| Compound | System | Functional | Remark | Molecular Bader charge [e] | Bond length r of the molecule [angstrom] | Maximum host-atom displacement [angstrom] | Deformation energy of the glass [eV] |
|---|---|---|---|---|---|---|---|
| amorphous GeSe2 | one N2 molecule, at one cell's bottleneck, centred 2.51 Å from the nearest atom of the undisturbed glass, closest contact N to Se 2.97 Å, at the transition state | r²SCAN+rVV10 | a learned potential made the glass | -0.07 | 1.114 | 0.82 | 0.42 |